DFT results

compound & symmetry & functional & remark & energy of mixing from PbS and SnS in the Fm-3m structure [meV/atom] \\
\hline
SnPb3S4 & Pm-3m, No. 221 & PBE0 & doubtful: it includes the strain energy of another functional's geometry & 23.83 \\